* Pd on Pd(100), at 445 K and 0.01 ML/s: PBE barriers and bonds in kinetic Monte Carlo log10 of the islands per cm² 12.02, seed left bare at 1 ML 5.33 %
* Cu<sub>16</sub>Hf<sub>8</sub>Si<sub>16</sub>H (Pmm2), spin polarisation off: r2SCAN density 8.52 g/cm³, cohesive energy 4.99 eV/atom, states at Fermi level 0.243 per eV per atom
* lanthanum diiodide (I4/mmm): r2SCAN+rVV10 exfoliation energy 16.5 meV/Å²
* costibite cobalt antimony sulfide (Pmn2<sub>1</sub>): r2SCAN+rVV10 density 7.00 g/cm³, energy above competing phases 13 meV/atom, cohesive energy 4.01 eV/atom, states at Fermi level 0.05 per eV per atom; vs measured: density = 6.89 g/cm³ (costibite, calculated from X-ray cell)
* Ga<sub>6</sub>HfDy (Fm-3m): BEEF-vdW formation energy -0.41 eV/atom
* H<sub>2</sub>N–Si(NH)–CH<sub>2</sub>–Si–OH surface dimer (strain ε = +1.5%): VASP (PBE, initial state) O 1s shift -0.59 eV, N 1s shift 0.35 eV, Si 2p shift of the left atom 0.58 eV, Si 2p shift of the right atom 0.34 eV
* MgYI<sub>5</sub> (P2/m): r2SCAN+rVV10 volume 39.5 Å³/atom
* Be<sub>2</sub>Th(10-10) surface (P6/mmm): r2SCAN work function 2.76 eV